Computed values

Crystal & Space group & Case & Functional & Result \\
\hline
VCu & Pmma, #51 & - & DFT (PBEsol) & ρ 7.883 g/cm³; average distance from each atom to its closest neighbor 2.433 Å; lattice constant a 4.221 Å; unit cell dimension b 2.433 Å; lattice parameter c 4.696 Å; Cu-site bond length averaged over the 12 nearest neighbours 2.578 Å \\
ScInN2 & P4/nmm & +0.75% biaxial strain in the (001) plane & TPSSh & theoretical minimum direct energy gap 1.364 eV \\